Calculated properties

Formula  Symmetry  Case  Functional  Result
ordered AlSb0.6As0.4  Cm  +2.25% biaxial strain parallel to (001)  GGA-PBEsol  frequency of the lowest Γ-point optical mode (negative values denote imaginary frequencies) 59.12 cm⁻¹
K2CaSn2S4  C2/m  +1.2% biaxial strain parallel to (100)  GGA-PBEsol  frequency of the lowest Γ-point optical mode (negative values denote imaginary frequencies) 39.85 cm⁻¹
Cs2ScAlTe4  C2  +3% biaxial strain parallel to (001)  r²SCAN  frequency of the lowest Γ-point optical mode (negative values denote imaginary frequencies) 17.93 cm⁻¹; mean clamped-ion dielectric constant 4.099; direction-averaged n(0) 2.025
Cu2CdPbS2Se2  C2  +1.2% shear, axes [010] and [100]  GGA-PBEsol  frequency of the lowest Γ-point optical mode (negative values denote imaginary frequencies) 52.20 cm⁻¹